crystal & symmetry & case & method & electron effective mass [m_e] \\
\hline
thiourea (thiocarbamide) & Pnma, No. 62 & +2.4% axial strain in the [001] direction & HSE06+D3 & 1.29 \\